Calculations on the (010) surface of Si5C2N4 in Cmc21 with r2SCAN yield a surface energy of 3.17 J/m^2. With r²SCAN+rVV10, we obtain for Ir$_{2}$CoSeS$_{3}$(10$\bar{1}$1) in R$\bar{3}$m a surface energy of 1.54 J/m^2. With r2SCAN, we obtain for HgCs$_{2}$Ge(100) in Cmcm a surface energy of 0.18 J/m^2. With r2SCAN, we obtain for TaY$_{4}$N$_{5}$(201) in C2/m a surface energy of 1.47 J/m^2.